Computed values

According to MS-B86bl, Nb₃Mo₄Cu intermetallic (I4/mmm) (remark: doubtful: it includes the strain energy of another functional's geometry) has an enthalpy of formation of 0.13 eV/atom.